Q: What does r2SCAN, with independent particles give for Cu₈Si₂₉Se₁₁ (space group Pmm2, no. 25) (gap: HSE06, wavelength: 365, period: 100, width: 30, height: 150)?
A: The 365 nm refractive index (RI) of the film is 4.26 and the extinction coefficient k of the film at 365 nm is 1.51.

Task: estimate the PBEsol, with independent particles result for W₂MoReC₄ (space group Amm2, no. 38) (gap: HSE06, wavelength: 365, period: 100, width: 30, height: 150).
Answer: 365 nm refractive index (RI) of the film 4.02 and extinction coefficient k of the film at 365 nm 2.53

Task: estimate the r2SCAN, with independent particles result for Ca₅YPbCBiO (space group Pmmm, no. 47) (gap: HSE06, wavelength: 365, period: 100, width: 30, height: 150).
Answer: 365 nm refractive index (RI) of the film 2.79 and extinction coefficient k of the film at 365 nm 1.96

Task: estimate the r2SCAN, with independent particles result for Y5ZnSb4 (space group I4/m) (gap: HSE06, wavelength: 365, period: 100, width: 30, height: 150).
Answer: 365 nm refractive index (RI) of the film 2.63 and extinction coefficient k of the film at 365 nm 1.87

Task: estimate the r2SCAN with the gap of HSE06, with independent particles result for Sc₃PtAu₂Si₂Sb (space group Imm2, no. 44) (gap: HSE06, wavelength: 365, period: 100, width: 30, height: 170).
Answer: 365 nm refractive index (RI) of the film 3.27 and extinction coefficient k of the film at 365 nm 2.82